compound  case  method  remark  result
amorphous In-Zn mixed oxide with a molar In-to-Zn ratio of 1:2  In atom (bonded to 5 O at 2.04 to 2.28 Å), quenched structure 5, no defects  HSE06 on r2SCAN geometries  such values missed their lab check, which had only other elements; a learned potential made the glass; the sign means little, as η is near 1  C_Q(¹¹⁵In) -300 MHz
amorphous In-Ga mixed oxide with a molar In-to-Ga ratio of 2:1  In atom (bonded to 6 O at 2.02 to 2.57 Å), quenched structure 5, no defects  r2SCAN meta-GGA  such values missed their lab check, which had only other elements; a learned potential made the glass  C_Q(¹¹⁵In) -317 MHz; electric field gradient asymmetry parameter 0.75
amorphous In-Ga oxide (In:Ga = 3:1)  In atom (bonded to 5 O and 1 H; to 6 O without the defect; 2.17 Å from the defect) at an O vacancy holding one H (charge +1; as H on metal; the missing O was bonded to 3 In and 1 Ga; nearest metals Ga at 1.8 Å, In at 2.2 Å, In at 2.3 Å, In at 2.8 Å and Ga at 3.4 Å)  r2SCAN meta-GGA  such values missed their lab check, which had only other elements; a learned potential made the glass  C_Q(¹¹⁵In) -56 MHz; electric field gradient asymmetry parameter 0.81
amorphous In-Ga mixed oxide with a molar In-to-Ga ratio of 1:2  In atom (bonded to 5 O; to 6 O without the defect; 3.90 Å from the defect) at interstitial H (charge -1; as H on metal; nearest metals Ga at 1.5 Å, Ga at 2.8 Å, Ga at 3.0 Å, Ga at 3.3 Å and In at 3.4 Å)  HSE06 on r2SCAN geometries  such values missed their lab check, which had only other elements; a learned potential made the glass; usually not the lowest form at this charge  C_Q(¹¹⁵In) 314 MHz
amorphous In-Zn mixed oxide with a molar In-to-Zn ratio of 1:3  In atom (bonded to 6 O; to 5 O without the defect; 3.40 Å from the defect) at an O vacancy (charge +2; the missing O was bonded to 4 Zn; nearest metals Zn at 1.5 Å, Zn at 1.9 Å, Zn at 2.8 Å, Zn at 2.9 Å and Zn at 3.0 Å)  HSE06 on r2SCAN geometries  such values missed their lab check, which had only other elements; a learned potential made the glass; includes a lasting rearrangement of the glass  C_Q(¹¹⁵In) -231 MHz
amorphous In-Ga-Zn oxide (In:Ga:Zn = 3:2:1)  In atom (bonded to 5 O; 3.64 Å from the defect) at an O vacancy holding one H (charge +1; as H on metal; the missing O was bonded to 1 In, 1 Ga and 1 Zn; nearest metals Ga at 1.8 Å, Zn at 1.9 Å, In at 2.3 Å, Ga at 3.2 Å and Ga at 3.5 Å)  HSE06 on r2SCAN geometries  such values missed their lab check, which had only other elements; a learned potential made the glass; the sign means little, as η is near 1  C_Q(¹¹⁵In) 155 MHz
amorphous In-Zn mixed oxide with a molar In-to-Zn ratio of 2:1  In atom (with a share of the trapped electrons; neighbours O at 2.07, 2.11 and 2.15 Å; nearest metal In at 2.94 Å; 3.76 Å from the defect) at an O vacancy holding one H (charge -1; as H on metal; the missing O was bonded to 3 In and 1 Zn; nearest metals In at 1.8 Å, In at 2.3 Å, Zn at 2.7 Å, In at 3.7 Å and In at 3.8 Å)  HSE06 on r2SCAN geometries  such values missed their lab check, which had only other elements; a learned potential made the glass; it may ionize in a larger cell; metals trap two of the electrons, and in HSE06 such forms are almost never as stable as charge +1  C_Q(¹¹⁵In) -215 MHz; electric field gradient asymmetry parameter 0.69
a-InGaZnO (In:Ga:Zn = 2:1:3)  In atom (bonded to 5 O; to 6 O without the defect; 3.57 Å from the defect) at an O vacancy holding one H (charge -1; as H on metal; the missing O was bonded to 2 In and 1 Ga; nearest metals In at 1.9 Å, Ga at 1.9 Å, In at 2.4 Å, Zn at 2.6 Å and Zn at 3.3 Å)  r2SCAN meta-GGA  such values missed their lab check, which had only other elements; a learned potential made the glass; it may ionize in a larger cell; metals trap two of the electrons, and in HSE06 such forms are almost never as stable as charge +1  C_Q(¹¹⁵In) 164 MHz; electric field gradient asymmetry parameter 0.57